Co₂TaB₃ (space group Pnma) | r²SCAN, for the best-conducting or the mean polarisation (remark: above a zero of ε1 at 0.29 eV that is too damped to count) | lowest plasmon energy (best-conducting or mean polarization): 23.43 eV
Nb2RuB2 (space group P4/mnc) | r²SCAN, for the best-conducting or the mean polarisation (remark: above a zero of ε1 at 1.10 eV that is too damped to count) | lowest plasmon energy (best-conducting or mean polarization): 23.57 eV
Sn₂Ni₂Sr (space group P4/nmm) | r²SCAN+rVV10, for the best-conducting or the mean polarisation (remark: above a zero of ε1 at 3.20 eV that is too damped to count) | lowest plasmon energy (best-conducting or mean polarization): 12.70 eV
ScHfZr4Ge4 (space group P4/m) | r²SCAN, for the best-conducting or the mean polarisation (remark: above a zero of ε1 at 0.86 eV that is too damped to count) | lowest plasmon energy (best-conducting or mean polarization): 17.41 eV